Calculations on the reaction Mo(acac)* → Mo* + acac* on Mo(321) (acac: acetylacetonate) with rev-vdW-DF2 (remark: this method missed its lab check) yield an activation barrier relative to the adsorbed reactant of 0.51 eV. With rev-vdW-DF2, we obtain for the reaction Ru(C2H5)Cp(CO)2* → Ru(C2H4)Cp(CO)2* + H* on Ru(0001) precovered with 7.5 H per nm² (periodic surface cell of 1.59 square nanometres) (remark: this method missed its lab check on clean surfaces' barriers) an activation barrier relative to the adsorbed reactant of 0.71 eV, a transition-state energy relative to the gas-phase reactant of -1.89 eV and a ΔΔE_TS (covered − clean, each vs. gas phase) of 0.22 eV. With optB88-vdW//rev-vdW-DF2, we obtain for the reaction CHCHCHCHCHO* → CHCHCHCCHO* + H* on Ir(111) (remark: the same calculation in rev-vdW-DF2 missed its lab check) an activation barrier relative to the adsorbed reactant of 0.63 eV. Calculations on surface decomposition of Rh(CH2CHCHCH2)* to Rh* + CH2CHCHCH2* over Rh(111) with RPBE//rev-vdW-DF2 (remark: the saddle has no imaginary mode on a rigid slab) yield an activation barrier relative to the adsorbed reactant of 0.66 eV. With rev-vdW-DF2, we obtain for the reaction SiF3CH3* → SiF2CH3* + F* on Si-terminated tetragonal MoSi2(112) precovered with 14.5 F per nm² (1.24 nm² cell) (remark: this method missed its lab check on clean surfaces' barriers; the surface itself rearranges; the layer rearranges into a lower form than its reference; an adsorbed state may be short-lived; the layer has a lower arrangement that the search missed; counts from the reactant's rearranged layer; the top may be too high, as its layer is in a higher form than the reactant's; may include a further rebuilding of the surface) an activation barrier relative to the adsorbed reactant of 2.51 eV.